First-principles data

At the r²SCAN+rVV10 level, interstitial P in Sc6Sb5Te (C2/m) (remark: with the framework broken) shows an interstitial phosphorus binding energy of -1.98 eV.
At the r²SCAN level, interstitial P in Co (Fm-3m) shows an interstitial phosphorus binding energy of -2.69 eV, an excess volume of the cell with one added P atom over the pristine cell of 15.6 Å3 and a net spin moment change of the simulation cell after inserting one phosphorus atom of -2.61 μB.
According to r²SCAN, the $\mathrm{P_{i}}$ defect in orthorhombic Ta$_3$W (Immm) (remark: sensitive to the k-mesh) has an interstitial phosphorus binding energy of -0.92 eV.
At the r²SCAN level, the $\mathrm{P_{i}}$ defect in tetragonal BMg$_2$Pt$_6$ (P4/mmm) shows an interstitial phosphorus binding energy of 0.94 eV, an excess volume of the cell with one added P atom over the pristine cell of 27.9 Å3 and a net spin moment change of the simulation cell after inserting one phosphorus atom of 0.00 μB.